Simulation summary

Crystal & Space group & System & Theory & Result \\
\hline
C14 Al2Hf & P63/mmc & - & G₀W₀@r2SCAN & hot-electron lifetime at 2 eV (G0W0) 8.19 fs; inelastic mean free path (IMFP) of 2 eV electrons from G₀W₀ 3.9 nm; inelastic mean free path (IMFP) of 5 eV electrons from G₀W₀ 0.9 nm; hot-hole lifetime at 2 eV (G0W0) 6.2 fs; hot-hole inelastic mean free path λ_h at 2 eV from one-shot GW 2.9 nm \\
popovite (As2Cu5O10) & - & element: Cu & harmonic phonons (r2SCAN+U, with PBEsol+U's Born charges) & RMS displacement of Cu along one axis at 0 K (r2SCAN+U) 0.0443 Å; RMS displacement of Cu along one axis at 298 K (r2SCAN+U) 0.094 Å \\
AlB2-type ZrB2 & P6/mmm & - & phonons alone in r2SCAN, at 300 K & electronic mean free path ℓ at T = 300 K from r²SCAN, with any spin–orbit coupling correction included 47.2 nm; resistivity due to phonon scattering at 300 K, calculated with the r2SCAN functional and any correction for spin-orbit interaction 5.16 μΩ cm \\
MgC2O4 (magnesium oxalate) & P21/c & - & r2SCAN meta-GGA & lattice thermal conductivity along the most conductive direction at 300 K (BTE, r2SCAN) 11.03 W m⁻¹ K⁻¹ \\
PPtSc & Pnma & - & r2SCAN meta-GGA & highest Γ-point phonon frequency without LO–TO splitting 383 1/cm; wavenumber of the softest optical phonon 54 1/cm; rms vibrational wavenumber 223.4 1/cm \\
GeReZr & P-62m & - & r2SCAN meta-GGA & magnetization M 0.00 μB/atom \\
HfO4Sr2 & P42/ncm & - & HSE06 hybrid DFT & calculated minimum direct band gap 5.49 eV \\
Au3Pd4 & Immm & - & r2SCAN meta-GGA & spin polarization P of the electric current (P < 0 for minority spin) 0.00 %; smallest principal plasma frequency 4.71 eV; max. eigenvalue of the ω_p tensor 5.81 eV; ρλ 9.7 10⁻¹⁶ Ω m²; ρ_0λ along the optimal transport axis 7.0 10⁻¹⁶ Ω m²; product of bulk resistivity and mean free path along the least favourable axis 14.0 10⁻¹⁶ Ω m² \\